Calculated properties

1. triclinic C6H8N3O5Re [P-1, no. 2], under 6 GPa: r2SCAN+D3(BJ) (remark: doubtful: two programs disagree under rVV10) shortest bond length from Re to its first coordination sphere 1.712 Å
2. cubic KYbBr3 [Pm-3m, no. 221], biaxially strained by +0.75% in the (111) plane: r2SCAN+SOC CBM effective mass 0.38 mₑ